Computed values

formula; symmetry; theory; average volume per atom [A^3/atom]
Mg3BeAl4Si4C9; Cmcm; DFT-r2SCAN; 10